DFT-r2SCAN predicts that La31Cr (Pm-3m) has a largest atomic magnetic moment of 4.56 Bohr magnetons, a spontaneous magnetization of 0.00 T, an absolute DOS spin polarization at EF of 0.00 % and a ferromagnetic stabilization energy relative to the lowest competing magnetic order of -474 meV per magnetic atom. DFT-r2SCAN predicts that Ba2FeO4 (P21/c) has a largest atomic magnetic moment of 2.79 Bohr magnetons, a spontaneous magnetization of 0.00 T and a ferromagnetic stabilization energy relative to the lowest competing magnetic order of -9 meV per magnetic atom. DFT-r2SCAN predicts that CrTi7O8(SO4)8 (P1) (remark: the magnetic order is undecided) has a largest atomic magnetic moment of 1.52 Bohr magnetons, a spontaneous magnetization of 0.03 T and a ferromagnetic stabilization energy relative to the lowest competing magnetic order of 0.0 meV per magnetic atom. DFT-r2SCAN gives TiNiRh2 (P4/mmm) (remark: the magnetic order is undecided) a largest atomic magnetic moment of 0.28 Bohr magnetons, a spontaneous magnetization of 0.00 T, an absolute DOS spin polarization at EF of 0.00 % and a ferromagnetic stabilization energy relative to the lowest competing magnetic order of -1 meV per magnetic atom. r²SCANh gives Sr16Ge7VO32 (P1) (remark: the magnetic order is undecided) a largest atomic magnetic moment of 0.69 Bohr magnetons and a spontaneous magnetization of 0.01 T. DFT-r2SCAN predicts that Ba12Ru3WO28 (P-1) (remark: the magnetic order is undecided) has a largest atomic magnetic moment of 0.84 Bohr magnetons, a spontaneous magnetization of 0.03 T and a ferromagnetic stabilization energy relative to the lowest competing magnetic order of 0.0 meV per magnetic atom. DFT-r2SCAN predicts that Ba6Mg23 (Fm-3m) (remark: the magnetic order is undecided) has a largest atomic magnetic moment of 0.03 Bohr magnetons, a spontaneous magnetization of 0.01 T and an absolute DOS spin polarization at EF of 1 %. r²SCAN+U predicts that TaMo2O8 (Cm) has a largest atomic magnetic moment of 0.39 Bohr magnetons, a spontaneous magnetization of 0.00 T and a ferromagnetic stabilization energy relative to the lowest competing magnetic order of -13 meV per magnetic atom. r²SCAN+U predicts that NiGa7Mo8O32 (Fmm2) has a largest atomic magnetic moment of 1.66 Bohr magnetons, a spontaneous magnetization of 0.00 T and a ferromagnetic stabilization energy relative to the lowest competing magnetic order of -12 meV per magnetic atom. DFT-r2SCAN predicts that Mn5Si2 (P41212) (remark: the magnetic order is undecided) has a largest atomic magnetic moment of 3.56 Bohr magnetons, a spontaneous magnetization of 0.13 T and an absolute DOS spin polarization at EF of 5 %. r²SCAN+U gives Cu3Co3Te2O12 (R-3) (remark: the magnetic order is undecided) a largest atomic magnetic moment of 2.58 Bohr magnetons, a spontaneous magnetization of 0.32 T and a ferromagnetic stabilization energy relative to the lowest competing magnetic order of -10 meV per magnetic atom. r²SCAN+rVV10 gives Fe2(C2O4)(HPO4)2·2H2O (P-1) a largest atomic magnetic moment of 3.89 Bohr magnetons, a spontaneous magnetization of 0.00 T and a ferromagnetic stabilization energy relative to the lowest competing magnetic order of -18 meV per magnetic atom. r²SCAN+rVV10 predicts that VOBr (Pmmn) has a largest atomic magnetic moment of 1.49 Bohr magnetons, a spontaneous magnetization of 0.00 T and a ferromagnetic stabilization energy relative to the lowest competing magnetic order of -14 meV per magnetic atom. r²SCAN+rVV10 gives Ba2Ir3O8 (C2/m) (remark: the magnetic order is undecided) a largest atomic magnetic moment of 0.30 Bohr magnetons and a spontaneous magnetization of 0.06 T. DFT-r2SCAN gives Zr2Co2Ga (Immm) a largest atomic magnetic moment of 1.03 Bohr magnetons, a spontaneous magnetization of 0.23 T, an absolute DOS spin polarization at EF of 24 % and a ferromagnetic stabilization energy relative to the lowest competing magnetic order of 18 meV per magnetic atom. r²SCAN+rVV10 predicts that Li2GeVO5 (P4/nmm) has a largest atomic magnetic moment of 0.70 Bohr magnetons, a spontaneous magnetization of 0.00 T and a ferromagnetic stabilization energy relative to the lowest competing magnetic order of -1 meV per magnetic atom.